{"compound": "hexagonal WC", "system": "Ru in dilute solid solution", "method": "r2SCAN", "ΔH_sol(Ru on W site) [eV]": 0.83, "heat of solution of ruthenium on the tungsten sublattice at the solubility limit [eV]": 0.83, "relaxation volume of Ru on the W site [Å³]": -1.7, "Ru–vacancy binding energy for Ru on the W site [eV]": 0.43}